Simulation summary

According to RPBE on r2SCAN geometries, a recoiling Mo atom in MoS2 (2H polytype, bonded to 6 S, 150-atom cell at 0 K, at r2SCAN+rVV10's lattice, kicked about 3° off the line of one of its bonds, away from that neighbour, 42° from pointing at a bonded neighbour, 47° from the c axis, on a line that passes 1.3 Å from the S atom 3.8 Å ahead, one trajectory after a recoil of 27.1 eV) (remark: not checked against measurements) has a potential energy over the perfect crystal's (at the trajectory's highest frame) of 19.45 eV.

According to RPBE on r2SCAN geometries, the N PKA in BN (h-BN structure, bonded to 3 B, 192-atom cell, 0 K, r2SCAN+rVV10 lattice parameters, PKA direction [-0.1 -0.52 0.62 1] in four-index notation, 77° off-bond, 1.2 Å impact parameter on the B atom 3.0 Å ahead, individual trajectory, recoil energy 24.8 eV) (remark: not checked against measurements) has a potential energy over the perfect crystal's (at the trajectory's highest frame) of 18.71 eV.